{"compound": "Ag4CoSc5", "space_group": "P4/mmm, #123", "system": "(110) surface, film thickness 6.9 Å", "method": "BEEF-vdW", "remark": "doubtful: it includes the strain energy of another functional's geometry", "surface energy [J/m2]": 1.18}
{"compound": "Al3Ni7", "space_group": "C2/m, #12", "system": "(010) surface, film thickness 3.6 Å", "method": "r2SCAN+rVV10", "surface energy [J/m2]": 2.56}
{"compound": "Ga5Ti4V", "space_group": "P4/mmm, #123", "system": "(110) surface, film thickness 7.7 Å", "method": "DFT-HSE06", "remark": "doubtful: it includes the strain energy of another functional's geometry", "surface energy [J/m2]": 1.71}
{"compound": "AuRh2Zr2", "space_group": "P4/mbm, #127", "system": "(100) surface, film thickness 11.0 Å", "method": "optB86b-vdW", "remark": "doubtful: it includes the strain energy of another functional's geometry", "surface energy [J/m2]": 2.06}
{"compound": "AlB2-type HfB2", "space_group": "P6/mmm", "system": "(10-11) surface, 19.2 Å film", "method": "vdW-DF-cx", "remark": "doubtful: it includes the strain energy of another functional's geometry", "surface energy [J/m2]": 3.44}
{"compound": "GaAl2As3", "space_group": "P63mc", "system": "(10-10) surface, 6.9 Å film", "method": "DFT-PBEsol", "surface energy [J/m2]": 0.66}
{"compound": "As5GaIn4", "space_group": "I-4, #82", "system": "(100) surface, film thickness 4.7 Å", "method": "DFT-r2SCAN", "surface energy [J/m2]": 0.97}
{"compound": "RhRu5Ta6", "space_group": "C2/m, #12", "system": "(100) surface, film thickness 6.2 Å", "method": "DFT-HSE06", "remark": "doubtful: it includes the strain energy of another functional's geometry", "surface energy [J/m2]": 3.15}
{"compound": "MgPb2S3", "space_group": "Immm", "system": "(001) surface, 12.2 Å film", "method": "DFT-HSE06", "surface energy [J/m2]": 0.29}
{"compound": "Ca3CuRh", "space_group": "Pmmn, #59", "system": "(100) surface, film thickness 12.6 Å", "method": "PET-OMAD-S (machine-learned potential)", "surface energy [J/m2]": 0.81}
{"compound": "Fe13Si2", "space_group": "C2/m, #12", "system": "(100) surface, film thickness 11.3 Å", "method": "HSEsol", "remark": "doubtful: it includes the strain energy of another functional's geometry", "surface energy [J/m2]": 2.35}
{"compound": "CrN5Ti4", "space_group": "I4/mmm, #139", "system": "(001) surface, film thickness 10.4 Å", "method": "MACE-MPA-0 (machine-learned potential)", "remark": "not the ground state", "surface energy [J/m2]": 1.12}
{"compound": "Co7Ti6", "space_group": "R-3m, #166", "system": "(10-11) surface, film thickness 8.1 Å", "method": "MEAM (force field)", "surface energy [J/m2]": 2.74}
{"compound": "IrGeSe", "space_group": "P21", "system": "(001) surface, 14.2 Å film", "method": "DFT-r2SCAN", "surface energy [J/m2]": 1.01}
{"compound": "BaNi2Si", "space_group": "P6_3/mmc, #194", "system": "(10-10) surface, film thickness 13.9 Å", "method": "SevenNet-l3i5 (machine-learned potential)", "surface energy [J/m2]": 1.06}
{"compound": "SrAuAg", "space_group": "Pnma", "system": "(110) surface, 6.0 Å film", "method": "optB88-vdW", "remark": "doubtful: it includes the strain energy of another functional's geometry", "surface energy [J/m2]": 1.08}